DFT results

compound & space group & case & functional & remark & result \\
\hline
LiIO4 & P2_1/c, No. 14 & (10-1) facet, terminated by half a plane of O, with half a plane of O, O, O, I, 2 Li, I, O, O, 2 O, 2 O and O beneath & r²SCAN & - & energy of occupied surface states above the valence band maximum 0.44 eV; direction-averaged surface stress (tensile positive) 0.1 N/m \\
AgInSe2 & R-3m, No. 166 & silver diffusing interstitially, path: the easiest & r²SCAN on a learned potential's paths & - & diffusion barrier 0.06 eV \\
olivine Mn2GeS4 & - & (110) facet, terminated by 2 S, with GeS2 beneath, from the bulk band edges & HSE06 & - & electron affinity 3.97 eV \\
MgPdAgGa & F-43m, No. 216 & (111) facet, terminated by half a plane of Ag, with Ga beneath & r²SCAN & - & vacuum work function 4.32 eV \\
AgCuGa2O4 & P-6m2, No. 187 & gallium on the copper site & r²SCAN with HSE06 band edges & further charges may be stable & photoluminescence linewidth at room temperature for recombination of a conduction-band electron with the defect in charge state +2 0.35 eV \\
AuIn2 & P2_1/m, No. 11 & (100) facet, In-terminated, with In, Au, Au, In, In, In, In and Au beneath & r²SCAN & - & outward displacement of the outermost In atoms relative to the slab centre -0.56 angstrom \\
rock-salt PbTe & Fm-3m & Te vacancy & r²SCAN+rVV10 with HSE06 band edges & further charges may be stable & photoluminescence linewidth at room temperature for recombination of a valence-band hole with the defect in charge state 0 0.26 eV \\
MoP & P-6m2 & dilute Ru solute & r²SCAN & it replaces Mo; with a chemical potential of -1.16 eV for the replaced atom & solution energy E_sol (elemental solute reference) -0.33 eV \\
ordered Mg0.4Cd0.6Se & I-4m2, No. 119 & (100) facet, Mg2Cd3Se5-terminated, with Mg2Cd3Se5 beneath & r²SCAN+rVV10 & - & surface energy σ 0.54 J/m^2 \\
YRhGa & Pnma, No. 62 & (101) facet, YRh-terminated, with Y beneath & r²SCAN & - & direction-averaged surface stress (tensile positive) 0.6 N/m \\
hexagonal VSi2 & - & (10-11) facet, terminated by half a plane of Si, with Si beneath & r²SCAN & - & outward displacement of the outermost Si atoms relative to the slab centre -0.11 angstrom \\
Zn4P6N12S & I-43m, No. 217 & vacancy on the zinc sublattice, equilibrated with the crystal's decomposition phases & r²SCAN with HSE06 band edges & - & E_form at the VBM (q = +4) 1.47 eV; E_form at the VBM (q = +3) 1.64 eV; E_form at the VBM (q = +2) 2.36 eV; E_form at the VBM (q = -1) 5.67 eV; E_form at the VBM (q = -2) 7.62 eV \\
SrSc2S4 & Pnma, No. 62 & neutral vacancy on the strontium sublattice, μ_Sr at the Sr-rich limit & r²SCAN & - & unrelaxed formation energy E_f 7.44 eV; ΔM_tot 0.0 Bohr magnetons \\
iridarsenite (IrAs2) & - & (001) facet, As-terminated, with As and Ir beneath & r²SCAN & - & surface energy σ 1.33 J/m^2 \\
Sc2Te3 & C2/m, No. 12 & (010) facet, ScTe2-terminated, with Sc2Te2 beneath & r²SCAN+rVV10 & - & surface energy σ 0.50 J/m^2 \\
AgCuO2 & C2/m, No. 12 & sulfur substituting for oxygen, equilibrated with the crystal's decomposition phases & r²SCAN with HSE06 band edges & - & E_form at the VBM (q = 0) 6.34 eV \\